Calculated properties

Task: estimate the r2SCAN+rVV10 result for polar orthorhombic (Pca21) HfO₂ with Ba on 6.25% of the cation sites and Nb on 12.5% of the cation sites (mechanically free, single Hf₂₆Nb₄Ba₂O₆₄ SQS, monodomain, long axis as 1, polarization as 3, sign of P taken from the fluorite reference) (remark: not checked against measurements).
Answer: elastic constant C44 89 GPa, elastic constant C55 82 GPa and elastic constant C66 112 GPa

Q: What does HSE06 hybrid DFT give for polar orthorhombic (Pca21) Hf0.5Zr0.5O2 with La on 6.25% of the cation sites and H on 3.12% of the anion sites (stress-free, one quasi-random Hf15Zr15La2O62H2 cell, single domain, axis 1 the long one and 3 along the polarization as counted from fluorite) (remark: not checked against measurements)?
A: The elastic constant C44 is 91 GPa, the elastic constant C55 is 78 GPa and the elastic constant C66 is 115 GPa.

Task: estimate the r2SCAN+rVV10 result for Pca2_1 HfO₂:(La,Si) with 12.5% La and 6.25% Si on the cation sublattice and 3.12% charge-compensating V_O on the O sublattice (mechanically free, single Hf₂₆La₄Si₂O₆₂ SQS, monodomain, long axis as 1, polarization as 3, sign of P taken from the fluorite reference) (remark: not checked against measurements).
Answer: elastic constant C44 45 GPa, elastic constant C55 47 GPa and elastic constant C66 87 GPa

Q: What does GGA-PBEsol give for polar orthorhombic (Pca21) HfO₂ with Ba on 3.12% of the cation sites and Ta on 6.25% of the cation sites (mechanically free, single Hf₂₉Ta₂BaO₆₄ SQS, monodomain, long axis as 1, polarization as 3, sign of P taken from the fluorite reference) (remark: not checked against measurements)?
A: The elastic constant C44 is 86 GPa, the elastic constant C55 is 86 GPa and the elastic constant C66 is 124 GPa.